Computed values

| crystal | space group | method | incompressibility [GPa] |
|---|---|---|---|
| rhombohedral Ca2 La1 O6 Ta1 | R-3, rhombohedral | PBEsol | 134 |